In3Cu5O4 (space group C2/m), at 5 GPa
functional: PBE
cell volume per atom: 15 Å3/atom

GeSb2Te4 (space group #119)
functional: MACE-MPA-0 (machine-learned potential)
cell volume per atom: 32 Å3/atom

Pb4Ga (space group #139)
functional: PBEsol
E_f: 0.0 eV per atom

InLi3S2 (space group #67)
functional: PBEsol
E_f: -0.7 eV per atom